Calculated properties

Task: estimate the HSE06 result for Cd substituting for Zn in Co3ZnC (space group Pm-3m) (25% Cd) (remark: doubtful: the cell isn't fully relaxed).
Answer: N(E) within ~0.4 eV of E<sub>F</sub> 0.158 states/eV per atom, spin polarisation near the Fermi level -18.65 %, net spin magnetic moment per cell 22.68 μB and maximum site-projected spin moment 1.981 μB

Q: What does MVS give for La<sub>4</sub>GeP<sub>2</sub>Se (space group No. 10)?
A: The N(E) within ~0.4 eV of E<sub>F</sub> is 0.239 states/eV per atom.